First-principles data

w-AlN, Zn dopant on an Al site (Zn_Al), charge state +1, S = 1, approximately Cs symmetry by PBEsol on HSE06 geometries => total spin population on the Al atoms 0.05 electrons, total spin population on the N atoms 1.83 electrons, total spin population on the Zn atoms 0.12 electrons
α-Al₂O₃, N–Y complex (N_O–Y_Al), charge state 0, total spin 1/2, approximate point group C1 by r2SCAN on HSE06 geometries => total spin population on the Al atoms 0.00 electrons, total spin population on the N atoms 0.82 electrons, total spin population on the O atoms 0.15 electrons, total spin population on the Y atoms 0.03 electrons